formula & space group & case & method & remark & result & expt. \\
\hline
MnSbS2Br & C2/m & spins ferromagnetic & WC+U & - & maximum local spin moment 4.399 Bohr magnetons & - \\
WMoS$_3$Se & P3m1 & - & PBE+D3(BJ) & - & unit-cell edge length a 3.181 Å; unit-cell edge length c 12.27 Å; mass density 7.025 g/cm^3; average nearest-neighbour interatomic distance 2.425 Å; minimum first-shell distance around W 2.413 Å; maximum first-shell W–neighbour separation r$_{max}$ 2.414 Å & - \\
tetragonal WO$_3$ & P4/ncc & (100) in-plane biaxial strain of +1.5% & PBE & doubtful & electron effective mass m* 0.25 m0 & unstrained WO3 (P21/c): electron mass = 0.9 m_e (298 K, approximate value) \\
TiW & Cmmm & - & PBEsol & without LO-TO splitting & highest Γ-point phonon frequency 240 cm-1 & - \\
Zr-Ta-W-Mo compound ZrTaW$_2$Mo$_4$ & R$\bar{3}$m & - & PBEsol & - & average volume per atom 16.2 Å3/atom & - \\
Ni2GeSi & Pmm2 & -1% uniaxial strain along [100] & PBE & - & unit-cell edge length a 3.173 Å; cell parameter along the b axis 3.298 Å; unit-cell edge length c 4.801 Å; mass density 7.210 g/cm^3; average nearest-neighbour interatomic distance 2.367 Å; minimum first-shell distance around Si 2.336 Å & - \\
Al$_3$NSb$_2$ & P3m1 & - & TPSS & - & calculated electronic band gap 0.00 eV & - \\
anatase HfO$_2$ & I4$_1$/amd & - & LDA & doubtful: it includes the strain energy of another functional's geometry & relative total energy (P21/c phase taken as zero) 67.57 meV atom⁻¹ & - \\
Cd$_2$Cl$_3$Br & P3m1 & - & PBE+D3(BJ) & doubtful & unit-cell edge length c 11.90 Å & - \\
BaCa$_2$PAs & P4mm & - & PET-OMat-S+D3(BJ) (machine-learned potential) & - & K$_0$ 28 GPa & - \\
Ru-Pt-Ni compound Ru$_2$PtNi & P4mm & (001) in-plane biaxial strain of +1.2% & PBE & - & DOS within ~0.2 eV of E$_F$ 1.309 states/eV per atom; Fermi velocity averaged over the Fermi surface 3.509 10⁵ m/s; energy difference ΔE with respect to the unstrained lattice 4.418 meV atom⁻¹; average of the two in-plane principal stresses (tension taken as positive) 4.277 GPa & - \\
Cd4ZnTe5 & Cm & -0.5% biaxial strain in the (001) plane & MACE-MPA-0 (machine-learned potential) & - & average volume per atom 35.1 Å3/atom & - \\